Calculated properties

PBEsol run on α-cristobalite SiO2(101) surface with 4.9 single silanol groups per nm², band of the rock of CH3 bonded to Si (the highest in wavenumber of 3 such; 3 modes per cell) at the reacting site before the step O-SiMe3* + Si2Cl6 → O-Si(SiCl3)Cl2* + SiMe3Cl (earlier: SiMe3(NMe2) binds at O-H and loses NMe2 as HNMe2; SiCl3 = trichlorosilyl), 1.6 nm² per periodic cell (remark: not checked against measurements; rough, from few k-points) finished: IIR per cell (in-plane, x + y) = 380 km/mol